With SevenNet-0 (machine-learned potential), we obtain for a (11-20)-oriented surface of WC-type molybdenum phosphide (slab thickness = 9.7 Å) a surface energy of 1.49 J/m².
Calculations on a 2D form of BiSbSeTe2 [R3m] (thickness of 2 layers) with LDA (remark: doubtful) yield an electron affinity of 5.18 eV.
Calculations on a (001)-oriented surface of thorium germanate [I41/a] (slab thickness = 14.3 Å) with HSE06 yield a theoretical smallest direct gap of 5.626 eV.
Calculations on ordered Hf0.75Ti0.25C [Pmmm] with PBEsol yield a lattice constant a of 3.212 Å, a lattice constant b of 4.547 Å and a lattice constant c of 6.419 Å.
With RPBE, we obtain for Cl incorporated on the B sublattice in BCMg [P-6m2] (12.5% Cl doping) a density of states within about 0.4 eV of the Fermi level of 0.270 states/eV per atom.
With revPBE+D3(BJ), we obtain for a neutral Sb vacancy defect in Al3As2Sb [I-4m2] (30-atom supercell, referenced to the pure elements) (remark: doubtful: it includes the strain energy of another functional's geometry) a formation energy of 3.01 eV.
With rVV10, we obtain for a (11-20)-oriented surface of CuPt-type GaAs0.5Sb0.5 (slab thickness = 8.3 Å) an ionization potential of 4.83 eV.
Calculations on Zn incorporated on the In sublattice in CInZr2 MAX phase (sublattice concentration 1/8) with PBEsol yield a lattice constant a of 3.325 Å, a lattice constant c of 14.87 Å, a mean distance from the doped site to its 12 nearest neighbours of 3.215 Å and a change in volume per atom of -0.726 %.
With PBEsol, we obtain for Si incorporated on the Ga sublattice (4-fold site) in AlAsGaN [P3m1] (sublattice concentration 1/8) (remark: doubtful) a density of states within about 0.4 eV of the Fermi level of 0.123 states/eV per atom.
Calculations on GaAl6P7 [Cm] with r2SCAN0 yield a theoretical widest gap near the Fermi level of 3.233 eV and a theoretical gap between filled and empty levels of 3.233 eV.
Calculations on P substituting for Ge (site 5 of 9) in Ge3Si [P3m1] (1 in 27) with RPBE (remark: doubtful: it includes the strain energy of another functional's geometry) yield a substitution energy of 0.44 eV.
Calculations on a 2D form of ordered Mo0.5W0.5S2 [C2/m] (thickness of 2 layers) with r2SCAN yield an electron affinity of 4.18 eV.